Computed values

PBEsol run on Cs4CdIn2Cl12 (R-3m), on the lattice of Cs4CdBi2Cl12 finished: electron effective mass = 0.36 m_e